Simulation summary

Compound & System & Functional & Remark & Energy barrier to permeation per permeating atom measured from gas-phase O2 (S = 1) [eV] \\
\hline
added oxygen atom in amorphous WSi2 & averaged over supercells, no ZPE correction & RPBE on rescaled r2SCAN geometries & not checked against measurements; the glass itself settled at a saddle, which makes this unsure; for H in metallic glasses such barriers are mostly above the measured ones; a learned potential made the glass & -0.10 \\